Calculated properties

Task: estimate the RPBE ΔSCF on r2SCAN+rVV10 geometries result for a C atom (bonded to H, 2 C and Hf, and to Ru of the surface) of intact adsorbed Hf(MeCp)2Me(OMe) on adsorbate-free Ru(0001) (coverage 0.63 per nm²) (remark: its lab check passed, but had no case like this; partly dissociated, with a bond stretched by over 18%; at best metastable, as a reacted form is lower).
Answer: C 1s binding energy (referenced to the Fermi level, calibrated to one measured line) 284.51 eV

Task: estimate the r2SCAN ΔSCF on r2SCAN+rVV10 geometries result for a C atom (in C5H5MgO3; bonded to H, 2 C and Mg) of the adsorbed product of the step O-Mg(C5H5)* + O3 → O-Mg(C5H5O3)* (earlier: MgCp2 binds at O-H and loses Cp as CpH) on α-cristobalite SiO2 (101) with silanol number α_OH = 4.9 nm⁻² (single silanols) (coverage 0.61 per nm²) (remark: its lab check passed, but had no case like this; the product may have lower forms).
Answer: C 1s core ionization energy (relative to the vacuum level of the surface with no adsorbate, calibrated using one experimental peak) 288.34 eV

Q: What does PBEsol ΔSCF on r2SCAN+rVV10 geometries give for a C atom (in C2H7O3Sn; bonded to 3 H and O; one of 2 alike) of the adsorbed product of the step O-Sn(OMe)3* + H2O → O-Sn(OH)(OMe)2* + MeOH (earlier: Sn(OMe)4 monomer binds at O-H and loses OMe as MeOH) on hydroxylated wurtzite ZnO(0001), with 5.6 bridging OH per nm² (coverage 0.92 per nm²) (remark: its lab check passed, but had no case like this; the slab has an unscreened polarization field; the slab's own field lowers the top's lines by roughly 0.2 eV against the substrate's; the product may have lower forms)?
A: The C 1s core ionization energy (relative to the vacuum level of the surface with no adsorbate, calibrated using one experimental peak) is 289.35 eV.

Q: What does PBEsol ΔSCF on r2SCAN+rVV10 geometries give for a C atom (bonded to N and 3 C; one of 2 alike) of intact adsorbed SiH2(NHtBu)2 on bare (-111) surface of monoclinic ZrO2 (coverage 0.75 per nm²) (remark: its lab check passed, but had no case like this)?
A: The C 1s core ionization energy (relative to the vacuum level of the surface with no adsorbate, calibrated using one experimental peak) is 291.11 eV.

Q: What does PBEsol ΔSCF on r2SCAN+rVV10 geometries give for a C atom (in CO; bonded to O, and to N and Si of the surface) of reacted Mo(CO)6 (split into C5MoO5 (on N and Si) and CO (on N and Si)) on bare β-Si3N4(0001) (coverage 0.67 per nm²) (remark: its lab check passed, but had no case like this; the surface is metastable, as it has a lower form; other products may be lower; less sure, as electrons probably drifted into a level that the hole pulls down)?
A: The C 1s core ionization energy (relative to the vacuum level of the surface with no adsorbate, calibrated using one experimental peak) is 292.67 eV.

Q: What does r2SCAN ΔSCF on r2SCAN+rVV10 geometries give for a C atom (bonded to 3 H and C) of intact adsorbed EtI on adsorbate-free W(110) (coverage 0.88 per nm²) (remark: its lab check passed, but had no case like this; at best metastable, as a reacted form is lower)?
A: The C 1s binding energy (referenced to the Fermi level, calibrated to one measured line) is 284.91 eV.

Task: estimate the r2SCAN ΔSCF on r2SCAN+rVV10 geometries result for a C atom (bonded to H, 2 C and Mg; C-C 1.39 to 1.49 Å, C-Mg 2.28 Å) of intact adsorbed MgCp2 on fluorinated monoclinic HfO2(-111), with 18.3 F per nm² (coverage 0.76 per nm²) (remark: its lab check passed, but had no case like this; the surface is metastable, as it has a lower form; partly dissociated, with a bond stretched by over 18%; a bond of the surface opens).
Answer: C 1s core ionization energy (relative to the vacuum level of the surface with no adsorbate, calibrated using one experimental peak) 291.01 eV

Task: estimate the r2SCAN ΔSCF on r2SCAN+rVV10 geometries result for a C atom (bonded to H, 2 C and Ru; one of 5 alike) of intact adsorbed RuCpEt(CO)2 on clean TiN(100) (coverage 0.86 per nm²) (remark: its lab check passed, but had no case like this; the hole is probably overscreened in this small cell; a charge-transfer final state, so the main line may lie higher).
Answer: C 1s binding energy (referenced to the Fermi level, calibrated to one measured line) 285.60 eV

Task: estimate the PBEsol ΔSCF on r2SCAN+rVV10 geometries result for a C atom (in C5H9N2, which has no bond to the surface; bonded to 3 H and N; one of 2 alike) of reacted 1,3-dimethylimidazol-2-ylidene (turned into C5H9N2 (with H from the slab, with no bond to the surface)) on hydroxylated anatase TiO2(001), with 4.7 terminal OH per nm² (coverage 0.78 per nm²) (remark: the real surface's full reconstruction is left out; other products may be lower).
Answer: C 1s core ionization energy (relative to the vacuum level of the surface with no adsorbate, calibrated using one experimental peak) 292.36 eV

Q: What does r2SCAN ΔSCF on r2SCAN+rVV10 geometries give for a C atom (in C8H25N4Zr; bonded to 3 H and N; one of 8 alike) of reacted Zr(NMe2)4 (turned into C8H25N4Zr (with H from the slab, on O)) on amorphous Al2O3 with 7.2 OH groups/nm² (coverage 0.45 per nm²) (remark: its lab check passed, but had no case like this; one small patch, and a learned potential made the glass; the surface is metastable, as it has a lower form; other products may be lower)?
A: The C 1s core ionization energy (relative to the vacuum level of the surface with no adsorbate, calibrated using one experimental peak) is 290.34 eV.

Q: What does r2SCAN ΔSCF on r2SCAN+rVV10 geometries give for a C atom (in C5H16NSi, which has no bond to the surface; bonded to 3 H and N; C-N 1.48 Å) of reacted SiMe3(NMe2) (turned into C5H16NSi (with H from the slab, with no bond to the surface)) on amorphous Ta2O5 with 4.7 OH groups/nm² (coverage 0.79 per nm²) (remark: its lab check passed, but had no case like this; one small patch, and a learned potential made the glass; the surface is metastable, as it has a lower form; other products may be lower)?
A: The C 1s core ionization energy (relative to the vacuum level of the surface with no adsorbate, calibrated using one experimental peak) is 291.96 eV.

Q: What does HSE06 ΔSCF on r2SCAN+rVV10 geometries give for a C atom (bonded to O, and to Ga of the surface) of intact adsorbed CO on bare GaAs(110) (coverage 0.74 per nm²) (remark: its lab check passed, but had no case like this; less sure, as electrons probably drifted into a level that the hole pulls down)?
A: The C 1s core ionization energy (relative to the vacuum level of the surface with no adsorbate, calibrated using one experimental peak) is 292.86 eV.

Task: estimate the RPBE ΔSCF on r2SCAN+rVV10 geometries result for a C atom (in C12H30N4W; bonded to N and 3 C; one of 2 alike) of reacted W(NtBu)2(NMe2)2 (split into C10H24N3W (on N and Ta) and C2H6N (on Ta)) on clean, distorted cubic TaN(100) surface (coverage 0.65 per nm²) (remark: its lab check passed, but had no case like this; the thin slab distorts; the surface is metastable, as it has a lower form; the slab is probably too thin, so it may be 0.4 eV off; other products may be lower; the hole is probably overscreened in this small cell).
Answer: C 1s binding energy (referenced to the Fermi level, calibrated to one measured line) 286.64 eV

Q: What does r2SCAN ΔSCF on r2SCAN+rVV10 geometries give for a C atom (in C2H6S; bonded to 3 H and C) of reacted EtSH (bonded to the surface, from which H2S came loose) on zinc-blende ZnS(110) with one H2S per top-layer Zn, one third dissociated to SH + H (coverage 0.82 per nm²) (remark: its lab check passed, but had no case like this; the surface is metastable, as it has a lower form; other products may be lower)?
A: The C 1s core ionization energy (relative to the vacuum level of the surface with no adsorbate, calibrated using one experimental peak) is 290.09 eV.

Task: estimate the r2SCAN ΔSCF on r2SCAN+rVV10 geometries result for a C atom (in C2H5Zn; bonded to 3 H and C) of the adsorbed product of the step S-H* + ZnEt2 → S-ZnEt* + C2H6 on Ge(100)-(2×1), with one SH and one H on each dimer, and every SH on the same side of the row (coverage 0.78 per nm²) (remark: its lab check passed, but had no case like this; the product may have lower forms).
Answer: C 1s core ionization energy (relative to the vacuum level of the surface with no adsorbate, calibrated using one experimental peak) 289.35 eV

Task: estimate the PBEsol ΔSCF on r2SCAN+rVV10 geometries result for a C atom (in C12H9Co2O6; bonded to O and Co, and to Pt of the surface; one of 4 alike) of reacted dicobalt hexacarbonyl tert-butylacetylene (split into C12H9Co2O6 (on Pt) and H (on Pt)) on adsorbate-free Pt(111) (coverage 0.94 per nm²) (remark: its lab check passed, but had no case like this; other products may be lower).
Answer: C 1s binding energy (referenced to the Fermi level, calibrated to one measured line) 285.77 eV

Q: What does PBEsol ΔSCF on r2SCAN+rVV10 geometries give for a C atom (bonded to O and Co, and to Rh of the surface; one of 3 alike) of intact adsorbed Co(CO)3(NO) on adsorbate-free Rh(111) (coverage 1.01 per nm²) (remark: its lab check passed, but had no case like this; at best metastable, as a reacted form is lower)?
A: The C 1s binding energy (referenced to the Fermi level, calibrated to one measured line) is 285.88 eV.

Task: estimate the PBEsol ΔSCF on r2SCAN+rVV10 geometries result for a C atom (bonded to H and 2 C) of intact adsorbed acetylacetone (enol) on clean In0.5Ga0.5As(110) (coverage 0.69 per nm²) (remark: its lab check passed, but had no case like this; the alloy is an ordered stand-in; less sure, as electrons probably drifted into a level that the hole pulls down).
Answer: C 1s core ionization energy (relative to the vacuum level of the surface with no adsorbate, calibrated using one experimental peak) 289.93 eV

Task: estimate the r2SCAN ΔSCF on r2SCAN+rVV10 geometries result for a C atom (bonded to 3 H and N; one of 2 alike) of intact adsorbed SiH3(NMe2) on clean NiSi(010) (Pnma setting, b the shortest axis) (coverage 0.89 per nm²) (remark: its lab check passed, but had no case like this; the thin slab distorts; the surface is metastable, as it has a lower form).
Answer: C 1s binding energy (referenced to the Fermi level, calibrated to one measured line) 286.02 eV

Q: What does RPBE ΔSCF on r2SCAN+rVV10 geometries give for a C atom (bonded to N and 3 C; one of 2 alike) of intact adsorbed W(NtBu)2(NMe2)2 on bare Ir(111) (coverage 0.63 per nm²) (remark: its lab check passed, but had no case like this; a charge-transfer final state, so the main line may lie higher)?
A: The C 1s binding energy (referenced to the Fermi level, calibrated to one measured line) is 286.14 eV.

Task: estimate the HSE06 ΔSCF on r2SCAN+rVV10 geometries result for a C atom (in C2H5Zn; bonded to 2 H, C and Zn) of the adsorbed product of the step O-H* + ZnEt2 → O-ZnEt* + C2H6 on Si0.5Ge0.5(100), with OH on each dimer's Si and H on its Ge, on alternate sides of the row (coverage 0.82 per nm²) (remark: its lab check passed, but had no case like this; one random arrangement of the alloy; the product may have lower forms).
Answer: C 1s core ionization energy (relative to the vacuum level of the surface with no adsorbate, calibrated using one experimental peak) 288.93 eV

Task: estimate the RPBE ΔSCF on r2SCAN+rVV10 geometries result for a C atom (bonded to H, 2 C and Ru; one of 4 alike) of intact adsorbed Ru(EtCp)2 on bare Cu(100) (coverage 0.99 per nm²) (remark: its lab check passed, but had no case like this; partly dissociated, with a bond stretched by over 18%; a charge-transfer final state, so the main line may lie higher).
Answer: C 1s binding energy (referenced to the Fermi level, calibrated to one measured line) 284.83 eV

Q: What does HSE06 ΔSCF on r2SCAN+rVV10 geometries give for a C atom (in C6H17HfN2O; bonded to 3 H and N; C-N 1.47 Å) of the adsorbed product of the step O-Hf(NEtMe)3* + H2O → O-Hf(NEtMe)2(OH)* + HNEtMe (earlier: Hf(NEtMe)4 binds at O-H and loses NEtMe as HNEtMe) on amorphous InGaZnO4 with 6.9 OH per nm² (coverage 0.86 per nm²) (remark: its lab check passed, but had no case like this; one small patch, and a learned potential made the glass; the surface is metastable, as it has a lower form; the product may have lower forms)?
A: The C 1s core ionization energy (relative to the vacuum level of the surface with no adsorbate, calibrated using one experimental peak) is 290.03 eV.